Computed values

formula  space group  functional  total magnetic moment per atom [μB per atom]
PdCu<sub>2</sub>Cl<sub>4</sub>  P4/mcc  r2SCAN+rVV10  0.00
MnAgO<sub>4</sub>  Imma  DFT (r2SCAN)  0.00